DFT results

Crystal & Space group & Theory & Remark & Result \\
\hline
TaIr$_2$Zn & I4/mmm & r²SCAN & - & formation energy -0.6 eV/atom \\
Pb$_4$FeSb$_3$O$_{13}$ & R3m & r2SCAN+U & - & magnetic moment 0.0 μB/atom \\
K$_4$Y$_3$NpS$_8$ & R$\bar{3}$m & r2SCAN+rVV10 & - & energy above hull 2 meV/atom; cohesive energy 5.03 eV/atom; density 3.67 g/cm³; formation energy with spin-orbit coupling -2.121 eV/atom \\
TiNi$_5$P & P4/mmm & r²SCAN & - & field gradient Vzz (Ti) 0.27 ×10²¹ V/m²; field gradient's asymmetry (Ti) 0.00; quadrupole coupling size (Ti) 1.61 MHz; highest NQR line (Ti) 0.344 MHz; field gradient Vzz (P) 3.42 ×10²¹ V/m²; field gradient's asymmetry (P) 0.00 \\
Sr3HfGe2O9 & P-3m1 & r²SCAN & - & electron mass (in the ab plane) 0.30 m_e; electron mass (along c) 0.45 m_e \\
SrCaOTe & P4/nmm & r²SCAN & - & hole mass (in the ab plane) 4.0 m_e; hole mass (along c) 0.29 m_e \\
Ti$_5$S$_8$ & Pm & r2SCAN+rVV10 & metallic, and in good metals electrons carry most of the heat & bulk over shear modulus 1.77; longitudinal sound speed 5.21 km/s; transverse sound speed 2.96 km/s; mean sound speed 3.29 km/s; Debye temperature 373 K; minimum lattice thermal conductivity 0.90 W/(m K) \\
In$_3$Ga$_8$Sn & P3m1 & r²SCAN & - & calculated band gap with spin-orbit coupling 0.00 eV \\
K$_3$Li$_2$F$_6$ & Fmmm & r²SCAN & - & states at the Fermi level 0.30 per eV per atom \\
Ba$_5$Bi$_3$O & I4/mcm & r2SCAN+rVV10 shifted to the HSE06 gap & - & refractive index at long wavelengths 3.39; electronic permittivity 11.5; refractive index at 589 nm 3.76; birefringence at long wavelengths 0.534; birefringence at 589 nm 0.393; onset of direct absorption at 1 per μm 0.65 eV \\
YRu$_2$B$_2$ & Fddd & r²SCAN & - & field gradient Vzz (B) -1.22 ×10²¹ V/m²; field gradient's asymmetry (B) 0.59; quadrupole coupling size (B) 1.20 MHz; highest NQR line (B) 0.633 MHz \\
Rb2Mo9S11 & R-3c & r²SCAN & - & colour CIELAB (L*) 67; colour CIELAB (a*) -4; colour CIELAB (b*) 0.00; colour CIELAB (C*) 4 \\